FeNi6Ge (P4/mmm); LDA; computed energy gap: 0.00 eV
USeAs (P4/nmm); r²SCAN (remark: doubtful); lowest zone-center optical phonon frequency (negative if imaginary): 57.89 cm-1
monoclinic InScSe₃ (P2₁/m); GGA-PBEsol; ΔH_f: -1.09 eV/atom
triclinic C₄H₄GaI₃N₂ (P-1); rVV10; lowest zone-center optical phonon frequency (negative if imaginary): 19.87 cm-1
monoclinic Au₂LaMgZn₂ (C2/m); HSE; ΔH_f: -0.58 eV/atom
tetragonal AuRu₅ (P4/mmm), lattice parameters set to Pt₅Au values; vdW-DF-cx; DOS within ~0.2 eV of E_F: 1.251 states/eV per atom
cubic CMg₂ (Fm-3m), uniaxial [111] strain of +1%; HSE; average volume per atom: 13.3 A^3/atom
monoclinic CrRh₂Te₄ (C2/m), -3% isotropic strain within the (100) plane; BEEF-vdW; computed energy gap: 0.00 eV
TiVPt2Se8 (P2/m); rVV10; magnetization M: 0.10 μ_B/atom
orthorhombic Sc₂Sn₃Ti₃Zr (Amm2); GGA-PBEsol; average volume per atom: 20.5 A^3/atom
α-PbO (P4/nmm), +2.25% shear strain between [100] and [001]; r²SCAN+rVV10; conduction-band effective mass: 0.33 mₑ
rhombohedral IrO₁₂Y₆ (R-3), uniaxial [0001] strain of +3%; optPBE-vdW; magnetization M: 0.16 μ_B/atom
HfTiVS6 (P3m1), on the lattice of HfTiVSe6; HSE12s; magnetization M: 0.11 μ_B/atom
Bi2Si3O9 (P63/m); rev-vdW-DF2; hole effective mass (harmonic mean over directions): 2.001 mₑ
monoclinic Cu₃Pd₄Sn₂ (C2/m), +2% isotropic strain within the (100) plane; r²SCAN+D3(BJ)-ATM; DOS within ~0.2 eV of E_F: 0.276 states/eV per atom; mean biaxial stress (tension positive): 4.940 GPa
LuPt2Al2 (P4/nmm); SevenNet-0 (machine-learned potential); VRH shear modulus G: 11.31 GPa; Hill Young's modulus E_H: 32.91 GPa; C11: 124.9 GPa; C12: 120.5 GPa; C13: 115.3 GPa; C33: 153.9 GPa